First-principles data

Compound; System; Theory; Remark; Reaction energy (from the separated reactants to the adsorbed products) [eV]
amorphous HfO2 with 6.7 OH/nm²; "reaction Hf(NMe2)4 → HfC8H24N4(H)* (in which the surface's O-H bond parts, with what it took from the surface in brackets; Hf(NMe2)4 = tetrakis(dimethylamido)hafnium) at a full inhibitor layer of CF3C2H4SH (bound by CF3C2H4SH + OH* → C3H4SF3* + H2O; 3.3 per nm²), A = 1.19 nm² per cell"; rev-vdW-DF2//r²SCAN+rVV10; "not checked against measurements; one patch of a glass that a learned potential made"; -1.21